Calculations on an O vacancy with added 2 F near the interface of amorphous HfO2 on monolayer WSe2 (2.0 Å into the amorphous HfO2 from interface 1) with HSE06+D3(BJ) (remark: one site in one model; the defect moves or rebonds away from this site; includes a wider rearrangement of the stack; a lower structure may be missing; not checked against measurements) yield a binding energy (positive if bound) relative to 2 separate atoms of interstitial F 5.5 Å into the amorphous HfO2 (Fermi level at the VBM of monolayer WSe2) of 3.74 eV, a binding energy (positive if bound) relative to 2 separate atoms of interstitial F 5.5 Å into the amorphous HfO2 (Fermi level at mid-gap of monolayer WSe2) of 3.74 eV and a binding energy (positive if bound) relative to 2 separate atoms of interstitial F 5.5 Å into the amorphous HfO2 (Fermi level at the CBM of monolayer WSe2) of 3.74 eV.